Computed values

## fragmentation of an isolated FeF(CO)₃ molecule into FeF(CO)₂⁻ and CO upon electron attachment
ωB97M-V//ωB97X-D3(BJ) results
remark: not checked against measurements; a ground state's spin is unsure; spin-contaminated
0 K thermochemical threshold energy: -0.93 eV

## monoclinic HfO2 (space group P21/c), Ir on Hf's site, net spin 0 μB at charge -1 and 1 μB at charge -2
DD-r²SCAN + one-dimensional multiphonon theory with HSE06 coupling results
remark: a lower electronic state was found; one charge is never the lowest (negative U); one vibration describes it poorly; such values missed their lab check badly, and real capture can be far faster
direct MPE electron capture cross section at 300 K (initial charge -1): 8.3e-16 cm²

## SiO₂(101) (α-cristobalite) with 4.9 F nm⁻², reaction Si* + F* + H2(g) → SiH* + HF(g) at a top Si atom (originally bonded to 3 O and 1 F), surface unit cell of 1.63 nm²
RPBE//r²SCAN+rVV10 results
remark: not checked against measurements
ΔE_uptake of the ligand: 1.16 eV

## antiparallel bilayer of BN in Ab Ba stacking, stacking sequence read from the bottom up, capital letters denote anions
HSE06 on r²SCAN+rVV10 geometries results
remark: not checked against measurements; the conduction edge is a shallow state that may depend on the vacuum's width
EC(Γ) − E_vac,top: -0.809 eV
wavefunction weight on layer 1 from the bottom at the conduction band edge Ec: 50 %
wavefunction weight on layer 2 from the bottom at the conduction band edge Ec: 50 %